formula; space group; observed; method; result
Lu₃Ni₂B₂N₃; I4/mmm, no. 139; -; r2SCAN; "density 10.38 g/cm³; energy above competing phases 2 meV/atom; cohesive energy 6.29 eV/atom; states at Fermi level 0.24 per eV per atom"
TlTcO₄; Pnma, no. 62; -; r²SCAN+rVV10; "density 5.94 g/cm³; energy above competing phases 13 meV/atom; cohesive energy 4.86 eV/atom"
Li₂MoF₅; C2/m, no. 12; -; r²SCAN+U; "density 3.45 g/cm³; energy above competing phases 41 meV/atom"
CaHgCl₄; P1̄, no. 2; -; r²SCAN+rVV10; "density 3.93 g/cm³; energy above competing phases 42 meV/atom; cohesive energy 3.15 eV/atom"
rhombohedral BaTiO₃; -; BaTiO3 (phase not stated): density 5.9 g/cm³ (described as isotropic); r2SCAN; "density 5.94 g/cm³; energy above competing phases -41 meV/atom; cohesive energy 6.46 eV/atom"
Li₃MgPd₂Ge₂; I4̄2d, no. 122; -; r2SCAN; "density 5.84 g/cm³; energy above competing phases 2 meV/atom; cohesive energy 3.34 eV/atom; states at Fermi level 0.32 per eV per atom"
Ba₃SbF₄; Pbam, no. 55; -; r²SCAN+rVV10; "density 5.17 g/cm³; energy above competing phases 12 meV/atom; cohesive energy 5.09 eV/atom"
TiMoBe4; F-43m; -; PBEsol; "density 4.77 g/cm³; states at Fermi level 0.55 per eV per atom"